CH₃CC + O → CH₂CC + OH reaction with all species adsorbed on Ru(0001)
functional: r²SCAN+rVV10//rev-vdW-DF2
remark: the same calculation in rev-vdW-DF2 missed its lab check
activation barrier from the separately adsorbed reactants: 1.61 eV

reaction Mo((CH3)3CN)* + O* → Mo(CH3C(CH2)(CH3)N)* + OH* on Mo(110)
functional: r²SCAN+rVV10//rev-vdW-DF2
remark: the same calculation in rev-vdW-DF2 missed its lab check; a bond is so stretched that an adsorbate may be little more than its pieces; a ligand is bound by another atom than usual; the barrier may be far too high, as the path may not begin at the reactant's lowest pose
activation barrier from the separately adsorbed reactants: 1.85 eV